Compound; Space group; System; Functional; Remark; Result; lab value
initially bare diamond(100), with symmetric dimers (2×1), after adsorbing 11.9 HF per nm²; -; 1.01 nm² supercell; r²SCAN+rVV10; r2SCAN+rVV10's magnetism here may be an artefact; "mean Bader charge (added F bonded to 1 C) -0.68 e; mean F-C bond length (added F bonded to 1 C) 1.386 Å"; -
diffusion of Mg along the (10-11)[1-210] symmetric tilt GB in hcp Ru; -; -; DFT (PBEsol); the same calculation in r2SCAN missed its lab check; "activation energy including any defect formation (along [1-210]) 3.77 eV; activation energy including any defect formation (along [10-1-2]) 4.44 eV; activation energy in the easiest direction minus the bulk's -1.39 eV; activation energy in the easiest direction minus the bulk's, plus the segregation energy -1.71 eV"; -
wurtzite AlN; -; Zn-Zr pair (ZnAl–ZrAl), charge -1, spin 1/2, about Cs symmetry, nucleus: N with 3 Al at 1.86 to 1.87 Å and 1 Zr at 2.26 Å, 2.26 Å from the atom with the most spin; DD-PBE0 on HSE06 geometries; -; "isotropic ¹⁴N hyperfine coupling a -2.69 MHz; axial ¹⁴N hyperfine coupling b (A∥ = a + 2b) 1.42 MHz; quadrupole coupling eQVzz/h of ¹⁴N 0.30 MHz; net spin on the atom (in its Voronoi cell) 0.051 electrons"; -
wurtzite GaN; P63mc; Sc on Ga's site next to interstitial H, in its lowest form at each charge; r2SCAN meta-GGA; not checked against measurements; "relaxation volume (charge -1, Fermi level at the valence band top) 8.9 Å³; relaxation volume (charge -1, Fermi level at the conduction band bottom) 3.2 Å³; slope of the formation energy with tensile biaxial strain in the (001) plane (charge -1, Fermi level at the valence band top) -130 meV/%; slope of the formation energy with tensile strain under uniaxial stress along [100] (charge -1, Fermi level at the valence band top, minimum over orientations) -47 meV/%; slope of the formation energy with tensile strain under uniaxial stress along [100] (charge -1, Fermi level at the valence band top, maximum over orientations) -38 meV/%"; -
amorphous SiO2 with 4.1 OH/nm²; -; "reaction O-H* + O-Ni(C5H5)* → (O)2Ni* + CpH (later ligand exchange; following O-H* + NiCp2 → O-Ni(C5H5)* + CpH; the grafted Ni is bonded to one O and one OH of the surface), 1.45 nm² supercell"; transition-state theory on r²SCAN+rVV10; "this method missed its lab check on barriers; a higher saddle may lie on the way; a lower path may exist; one patch of a glass that a learned potential made; the products lie above the transition state"; "log10 of the rate constant of crossing the barrier in s⁻¹ (100 °C) -1.8; log10 of the rate constant of crossing the barrier in s⁻¹ (200 °C) 1.3; log10 of the rate constant of crossing the barrier in s⁻¹ (300 °C) 3.3; log10 of the rate constant of crossing the barrier in s⁻¹ (400 °C) 4.7"; -
gaseous TaF4(NiPr2); -; name: (diisopropylamido)tetrafluorotantalum; ωB97X-D3(BJ); -; zero-point energy 5.601 eV; -
OC(O)CFO adsorbed on Ir(100); -; -; rev-vdW-DF2; -; "shortest bond from adsorbate O to surface Ir 2.07 Å; longest O-C bond length within the adsorbate 1.27 Å; C-C bond length within the adsorbate 1.53 Å; C-F bond length within the adsorbate 1.35 Å"; -
Al2SbAs; P-4m2; Ir on Al's site, an ordered alloy; r²SCAN+rVV10 with HSE06 band edges; such peaks were too low in GaN; emission peak if radiative (electron capture at charge +1) 0.72 eV; -
self-supporting (101)-cut sheet of orthorhombic HfO2 (polar space group Pmn2_1, No. 31) made up of 6 layers of cations; -; 3.4 × 5.1 × 3.8 Å indexing cell, 2 H2O adsorbed per 26 Å² cell on both top and bottom faces, faces labelled by as-cut polarization; r²SCAN on r²SCAN+rVV10 geometries; "the same calculation in r2SCAN+rVV10 missed its lab check; the film left that phase as it relaxed, and what it became depends on the search; rough, as the bare film leaves this phase"; energy change from the bare film (per H2O taken up, negative if favorable) -1.315 eV; -
α-Al2O3; -; interstitial Mo (Mo(i)), charge +2, spin 1, about S6 symmetry, nucleus: O with 4 Al at 1.81 to 1.98 Å, 4.47 Å from the atom with the most spin, mean of 6 alike; r²SCAN on HSE06 geometries; -; "quadrupole coupling eQVzz/h of ¹⁷O 2.11 MHz; net spin on the atom (in its Voronoi cell) 0.001 electrons"; -
clean (100) surface of silicon with buckled dimers in a p(2×2) arrangement; -; one impact of a neutral 25 eV F atom, normal incidence, aimed 0.1 Å from the topmost Si atom, impact parameters 0.10 Å to top-layer Si and 1.82 Å to Si lying 1.4 Å below the top, slab temperature 0 K, depth measured from the topmost host atom (negative above it); r²SCAN molecular dynamics; "the pseudopotentials make the closest collision's repulsion too low; one trajectory, not a mean"; "gain in potential energy (at 80.1 fs) 14.14 eV; gain in potential energy (at 330.5 fs) 14.30 eV"; -
HfO2 on In2O3 (both amorphous); -; "O vacancy with added F (charge +1; 5.5 Å into the amorphous HfO2 from the interface; nearest its centre are F at 0.0 Å, Hf at 2.1 Å and Hf at 2.1 Å) in a stack"; PBEsol on HSE06 geometries; "atoms' shifts narrowly missed their lab check; one small model of the interface"; "initial-state Hf 4f binding-energy shift caused by the defect (one atom 2.1 Å from the defect's centre, the lower in value of 2 sorts there) 0.53 eV; initial-state Hf 4f binding-energy shift caused by the defect (one atom 2.1 Å from the defect's centre, the higher in value of 2 sorts there) 0.70 eV; initial-state O 1s binding-energy shift caused by the defect (one atom 2.6 Å from the defect's centre) 0.09 eV; initial-state O 1s binding-energy shift caused by the defect (one atom 2.7 Å from the defect's centre) 0.19 eV; initial-state O 1s binding-energy shift caused by the defect (one atom 2.9 Å from the defect's centre, the lower in value of 2 sorts there) 0.07 eV; initial-state O 1s binding-energy shift caused by the defect (one atom 2.9 Å from the defect's centre, the higher in value of 2 sorts there) 0.18 eV"; -
(-111) HfF4; -; reaction Hf* + F* + Al(CH3)3(g) → Hf(CH3)* + AlF(CH3)2(g) at a top Hf atom (originally bonded to 6 F), 1.78 nm² supercell; r²SCAN+rVV10; not checked against measurements; reaction energy of the ligand's uptake 0.26 eV; -
hydroxylated anatase TiO2(001) at a terminal OH coverage of 4.7 nm⁻²; -; "surface O atom (bonded to Ti; accepting an H bond from O; 0.4 Å below the adsorbate-free surface's top heavy atom) beside reacted Ti(NMe2)4 (turned into C8H25N4Ti (with H from the slab, on O)), adsorbate coverage of 0.78 per nm²"; HSE06 ΔSCF on r²SCAN+rVV10 geometries; "its lab check passed, but had no case like this; the real surface's full reconstruction is left out; other products may be lower"; "core-level O 1s binding energy (from the vacuum level of the adsorbate-free surface, calibrated to one measured line) 535.05 eV; core-level O 1s binding-energy shift (relative to the substrate's own line) -0.70 eV"; -
reaction of SiCl3OCH3 with CH3OH to form SiCl2(OCH3)2 and HCl in the gas phase; -; -; ωB97M-V//ωB97X-D3(BJ); -; "reaction enthalpy at 298 K -28.0 kJ/mol; Gibbs energy of reaction at 100 °C and 1 bar -18.0 kJ/mol; Gibbs energy of reaction at 200 °C and 1 bar -14.9 kJ/mol; Gibbs energy of reaction at 300 °C and 1 bar -11.8 kJ/mol; Gibbs energy of reaction at 400 °C and 1 bar -8.7 kJ/mol"; -
BN; F-43m; vacancy-H pair (V(B)–H(i)), defect charge +1, electron spin 3/2, point symmetry close to C_3v; r²SCAN on HSE06 geometries; "a state with opposed spins is lower; not HSE06's ground state"; "net spin on all the B atoms -0.07 electrons; net spin on all the H atoms 0.06 electrons; net spin on all the N atoms 3.00 electrons"; -
MoCl5* → MoCl4* + Cl* on Mo(321) precovered with 7.2 CH3/nm²; -; supercell area of 1.11 nm²; harmonic transition-state theory on optB88-vdW//rev-vdW-DF2; "the same calculation in rev-vdW-DF2 missed its lab check on clean surfaces' barriers; the layer rearranges into a higher form than its reference, and a lower one may exist; the search may have missed a lower arrangement of the layer; may be too fast, as any rise to the separated fragments isn't counted"; "log10 of the forward rate constant in s⁻¹ (200 °C) 10.3; log10 of the forward rate constant in s⁻¹ (300 °C) 10.7; log10 of the forward rate constant in s⁻¹ (400 °C) 11.0; log10 of the reaction probability per collision from the gas (300 °C, if the layer doesn't block it) 0.0"; -
single Mn atom on free-standing ML 1H-MoSe2 with a pair of nearest-neighbour vacant Se columns; -; -; r²SCAN+rVV10; "this method missed its lab check; the path didn't fully converge"; "energy relative to the free atom (at the transition state for passing through) -3.04 eV; energy relative to bulk Mn (at the transition state for passing through) 0.41 eV; energy relative to an adatom on the pristine sheet (at the transition state for passing through) -2.16 eV"; -
reaction Ti(N(CH3)2)2Cl2* → Ti(N(CH3)2)2Cl* + Cl* on Si-terminated C54-TiSi2(111) precovered with 5.1 I per nm²; -; supercell area of 1.36 nm²; rev-vdW-DF2; "the barrier may be too high, as the path starts above the reactants' lowest state; the layer rearranges into a higher form than its reference, and a lower one may exist"; "Ti-Cl distance in the transition state (breaking bond) 2.94 Å; magnitude of the transition state's imaginary frequency (rigid slab) 36 cm-1; net Bader charge on the adsorbate in the transition state -0.05 e; zero-point correction to the forward barrier -0.01 eV"; -
reaction ZrCpCl3* → ZrCpCl2* + Cl* on Si-terminated ZrSi2(021) (axes c < a < b); -; -; RPBE//rev-vdW-DF2; the barrier may be too low, as DFT didn't follow the whole path; energy of the transition state relative to the gas-phase reactant 0.26 eV; -
amorphous In-Ga-O with In:Ga = 2:1; -; "O atom (bonded to 1 In and 2 Ga; 2.54 Å from the defect) at interstitial H (charge +1; as a hydroxyl; nearest metals Ga at 2.4 Å, In at 2.6 Å, Ga at 2.8 Å, Ga at 2.9 Å and In at 3.0 Å)"; HSE06 on r²SCAN geometries; "such values missed their lab check; a learned potential made the glass"; quadrupole coupling C_Q of ¹⁷O 5.93 MHz; -
β-Si3N4; -; O-O pair (O(i)–O(i)), total spin moment of 0 μB in the 0 charge state and 1 μB in the -1 charge state, with a metastable structure in the 0 charge state; HSE06 hybrid DFT; such values missed their lab check; emission width at 0 K (electron capture at charge 0) 0.60 eV; -
pristine RuO2(110); -; ordered monolayer of the sulfonic acid C8H18O3S (R-SO3H → RSO3* + H*, R = octyl, H* on a surface anion), 1-molecule cell, 2.55 molecules/nm²; r²SCAN+rVV10 on rev-vdW-DF2 geometries; "not checked against measurements; r2SCAN+rVV10's magnetism here may be an artefact"; work function of the uncoated surface 5.60 eV; -
(100)-oriented β-ZrF4 surface; -; ligand transfer F* + HCOOH → HCOO* + HF, which hands HCOO to a top Zr atom (originally bonded to 6 F), 1.54 nm² supercell; ωB97M-V//r²SCAN+rVV10; "r2SCAN+rVV10 missed its lab check on barriers; the saddle may be that of another motion"; "activation barrier (from the adsorbed state) 1.31 eV; transition-state energy (relative to the separated reactants) -0.27 eV; reverse barrier (from the adsorbed products) 0.04 eV"; -
the aqueous cleavage of the Ge-Si bond of GeH(SiH3)(OH)-SiH3 (a cluster model of SiGe) by NH2O⁻; -; 3 further explicit waters, etchant at 1 mol/L, direct path with no adduct; PBE0-D3(BJ)/SMD//B3LYP-D4; this method missed its lab check; "Gibbs energy of the reactant complex relative to the separated reactants (25 °C) -1.5 kJ/mol; Gibbs energy of the intermediate relative to the separated reactants (with the bond broken and a new group on the center, 25 °C) 73.7 kJ/mol; Gibbs energy of the second transition state relative to the separated reactants (H transfer, 25 °C) 84.6 kJ/mol; Gibbs energy of the product complex relative to the separated reactants (25 °C) 8.2 kJ/mol"; -
AlI3 adsorbed on Al/Sc-terminated Al3Sc(111) precovered with 2.5 (MeCp) per nm²; -; supercell area of 2.03 nm²; rev-vdW-DF2; "this method missed its lab check on clean surfaces; the surface itself rearranges; it may split as it lands; may include a further rebuilding of the surface; the clean surface's cell may differ in width"; change in adsorption energy from the clean surface (positive if weaker) 0.91 eV; -
acetylacetone (enol) adsorbed on bare IrO2(110); -; coverage 0.83 per nm², intact; rev-vdW-DF2; "the same calculation in r2SCAN+rVV10 missed its lab check; the thin slab distorts; at best metastable, as a reacted form is lower in r2SCAN+rVV10"; adsorption energy (negative if bound) -3.12 eV; -
MoCl5 + CH3C(O)OH → Mo(CH3C(O)O)Cl4 + HCl (protonolysis, gas phase); -; -; ωB97X-D3(BJ) (ωB97X-V for some structures); -; "reaction entropy at 298 K and 1 bar -39.1 J/(mol K); zero-point contribution to the reaction enthalpy -12.1 kJ/mol"; -
zinc-blende ZnS; F-43m; Cr on Zn's site, net spin 3 μB at charge +1 and 4 μB at charge 0; DD-r²SCAN; -; "transition level above valence band (+1/0) 1.08 eV; transition level below conduction band (+1/0) 2.86 eV"; ZnS (phase not stated): defect level above the valence band 1 eV (for Cr, donor (0/+), substitutional on cation site)
elementary step AlHF* + * → AlH* + F* on Ni2Al3(10-11) with Al termination; -; -; harmonic transition-state theory on rev-vdW-DF2; this method missed its lab check on barriers; "log10 of the forward rate constant in s⁻¹ (200 °C) 9.3; log10 of the forward rate constant in s⁻¹ (300 °C) 9.9; log10 of the forward rate constant in s⁻¹ (400 °C) 10.3; log10 of the backward rate constant in s⁻¹ (300 °C, per site at unit coverages) 8.4"; -
amorphous Ga-Zn oxide (Ga:Zn = 1:5); -; "O atom (neighbours Zn at 1.88 Å (which has 4 O), Zn at 1.95 Å (4 O), Zn at 1.99 Å (4 O), Zn at 2.02 Å (4 O); 2.68 Å from the defect) at an O vacancy with one H 2.3 Å away (charge -1; as H on metal; the missing O was bonded to 2 Ga and 1 Zn; the metals nearest to the vacant site are Ga at 1.6 Å, Ga at 1.8 Å, Zn at 2.5 Å, Zn at 2.9 Å and Zn at 3.3 Å)"; HSE06 on r²SCAN geometries; "such values missed their lab check; a learned potential made the glass; metals trap two of the electrons, and in HSE06 such forms are almost never as stable as charge +1"; "quadrupole coupling C_Q of ¹⁷O 2.39 MHz; field-gradient asymmetry η 0.47"; -
amorphous phase of In-Ga-Zn-O with 1:3:2 cation stoichiometry; -; "Ga atom (bonded to 4 O; 3.31 Å from the defect) at an O vacancy holding one H (charge +1; as H on metal; the missing O was bonded to 2 In, 1 Ga and 1 Zn; nearest metals In at 2.0 Å, Zn at 2.1 Å, In at 2.4 Å, Ga at 3.0 Å and Ga at 3.3 Å)"; LAK on r²SCAN geometries; "such values missed their lab check; a learned potential made the glass"; quadrupole coupling C_Q of ⁷¹Ga -14.8 MHz; -